First-principles data

compound & symmetry & system & method & remark & result \\
\hline
bare Pt(111) slab & - & reaction HfCl4 → HfCl3* + Cl* at a full inhibitor layer of acetylacetone (enol) (bound by Hacac → C5H7O2* + ½ H2; 2.4 per nm²), less one molecule per cell,, 1.67 nm² supercell, gas pressure 10 Pa & transition-state theory on rev-vdW-DF2//r2SCAN+rVV10 & not checked against measurements; from a constrained structure, not a true saddle; the product can fall back, so it assumes a further step that takes 1 s; with estimated vibrations & log10 of the net rate per site in s⁻¹ at 150 °C, ignoring competing reactions -3.5; log10 of the net rate per site in s⁻¹ at 250 °C, ignoring competing reactions -2.6; log10 of the net rate per site in s⁻¹ at 350 °C, ignoring competing reactions -2.5 \\
amorphous SiO2 with 4.1 Si-CH3 per nm² & - & etch step (*O)3Si(CH3) + HF(g) → (*O)3SiF + CH4(g) (HF replacing CH3), at the Si that starts bonded to O at 1.61, O at 1.64, O at 1.66 and C at 1.84 Å, whose 1.84 Å bond breaks, 1.45 nm² cell & r2SCAN+rVV10 & one patch of a glass that a learned potential made; one site of one small amorphous model & Si-F distance at the transition state (a bond that the reaction forms) 1.92 Å; C-H distance at the transition state (a bond that the reaction forms) 1.36 Å; fluorine–hydrogen separation in the transition state for the bond that breaks 1.16 angstrom; silicon–carbon separation in the transition state for the bond that breaks 2.11 angstrom; lower bound on the imaginary frequency of the transition state 850 1/cm \\
interstitial-type O defect near the boundary of non-crystalline HfO2 on non-crystalline InGaZn4O7 & - & depth 1.2 Å in a-HfO2 from interface 1, 2 O bonds at charge +2, 2 Hf + 1 Zn bonds at charge -2, Fermi level at the a-InGaZn4O7 valence-band maximum, referenced to O2 molecules & DFT (r2SCAN) & one site in one model; includes a wider rearrangement of the stack; the defect moves or rebonds away from this site; not checked against measurements & E^f (q = -2) 2.28 eV \\
monoclinic indium gallium zinc oxide & P2/m & nitrogen–nitrogen defect pair (NO–NO), Ga and Zn ordered in rows, charge +3, spin 1/2, on the O site with 2 Ga and 2 Zn at a mean 1.99 Å and the O site with 1 Ga and 3 In at a mean 2.15 Å, about Cs symmetry, nucleus: O with 2 Ga at 1.83 to 1.89 Å and 2 Zn at 2.12 to 2.13 Å, 4.02 Å from the atom with the most spin & hybrid DFT (HSE06) & - & isotropic ¹⁷O hyperfine constant A_iso -4.45 MHz; axial component of the ¹⁷O hyperfine tensor, (A∥ − A_iso)/2 -2.88 MHz; e²qQ/h for ¹⁷O -2.78 MHz; quadrupole asymmetry parameter 0.54; net spin within the atom's Voronoi cell 0.015 electrons; integrated s spin density inside the atomic PAW sphere 0.001 electrons \\
amorphous Al2O3 with 7.2 OH per nm² & - & reaction [CH3O3S]* + MoCl5 → Cl* + [CH3O3S]MoCl4 at a full inhibitor layer of methanesulfonic acid (bound by MeSO3H + OH* → CH3SO3* + H2O; 3.6 per nm²), less one molecule per cell,, 1.11 nm² cell, gas at 10 Pa & transition-state theory on r2SCAN+rVV10 & not checked against measurements; from a constrained structure, not a true saddle; in the adsorbed product the ligand only bridges to the surface; one patch of a glass that a learned potential made; the slab has a lower form; with estimated vibrations & log10 of the net rate per site in s⁻¹ at 250 °C, ignoring competing reactions -0.3; log10 of the net rate per site in s⁻¹ at 400 °C, ignoring competing reactions 0.4; log10 of the net rate per site in s⁻¹ at 550 °C, ignoring competing reactions 0.4 \\
amorphous In-Ga-Zn-O (In:Ga:Zn = 2:1:1) & - & metal with a share of the trapped electrons at an O vacancy (charge 0) & LAK on r2SCAN geometries & such values missed their lab check; a learned potential made the glass; some sites may ionize in a larger cell & magnitude of the strongest ⁷¹Ga NMR quadrupolar coupling C_Q among 16 such Ga sites 33.2 MHz; 1σ spread in the absolute ⁷¹Ga quadrupole coupling constant C_Q across 16 sites where the atom is Ga 5.8 MHz \\
HO2⁻ oxidation of the germanium–hydrogen bond of Ge(OH)3-H in aqueous medium & - & multistep oxidation in 1 M etchant with 3 extra explicit solvent waters & ωB97M-V/SMD//B3LYP-D4 & this method missed its lab check & ΔE_elec of the reactant complex vs. separated reactants -61.1 kJ mol⁻¹; electronic energy ΔE of the first TS (formation of the germanium-oxygen bond) with the isolated reactants as zero -43.6 kJ mol⁻¹; ΔE_elec of the intermediate (adduct) vs. separated reactants -70.7 kJ mol⁻¹; relative electronic energy of the product complex (separated reactants set to zero) -446.9 kJ mol⁻¹ \\
substitutional F (Ru site, 4.2 Å deep) in Ru/Si-terminated RuSi(110) (CsCl prototype) & - & F does not stay on-site when relaxed & RPBE on rescaled rev-vdW-DF2 geometries & the same calculation in rev-vdW-DF2 missed its lab check on pure metals & substitutional formation energy E_f (μ_F from gaseous HF minus 1/2 H2, μ_Ru from bulk solid Ru) 4.43 eV \\
amorphous In-Ga-Zn-O (In:Ga:Zn = 4:2:3) & - & O atom (bonded to 2 In and 2 Zn; 3.38 Å from the defect) at interstitial H (charge -1; as H on metal; nearest metals Zn at 1.6 Å, In at 2.1 Å, In at 2.9 Å, In at 3.0 Å and In at 3.1 Å) & HSE06 on r2SCAN geometries & such values missed their lab check; a learned potential made the glass; usually not the lowest form at this charge & C_Q (e²qQ/h) of ¹⁷O -1.61 MHz \\
4H-SiC(0001), with one OH on each top Si atom & - & reacted atomic O (turned into HO2 (with OH from the slab, on Si)), coverage 1.02 per nm² & r2SCAN on r2SCAN+rVV10 geometries & an idealized termination; other products may be lower & ΔE_vac (adsorbate-covered minus adsorbate-free surface) 0.26 eV \\
monoclinic HfO2 & P21/c & B on O's site, on the 4e site with 3 Hf + 1 O neighbours at a mean 2.19 Å & r2SCAN with HSE06 band edges & a charge may not be stable; the host's gap may be too narrow & (-2/-3) thermodynamic transition level above the valence band edge 4.72 eV; (-2/-3) thermodynamic transition level below the conduction band edge 0.97 eV \\
gaseous CH3CH2N(CH2CH2)CH2CH3 & - & - & ωB97M-V//ωB97X-D3(BJ) & not checked against measurements & adiabatic electron affinity 0.29 eV \\